First-principles data

With PBEsol (partly with r²SCAN force constants) + T-matrix and Boltzmann transport, we obtain for the point defect Li_C in 4H-silicon carbide in #186 (4H structure, lithium shifted off the quasicubic carbon site to an interstitial-like position next to the vacancy, 1×10²⁰ defects per cm³ in the -1 charge state, ignoring scattering by free carriers) (remark: the same calculation in r2SCAN missed its lab check on dopants that give free carriers; the defect's scattering is probably a little low; from a small supercell, whose images affect the defect strongly) a lattice thermal conductivity at 300 K (perpendicular to c) of 187 W/(m K) and a lattice thermal conductivity at 300 K (along c) of 170 W/(m K).